First-principles data

At the MACE-MPA-0 (machine-learned potential) level, the platinum palladium silicide PtPdSi2 (Pmc21, #26) shows a ΔH_f of -0.62 eV atom⁻¹.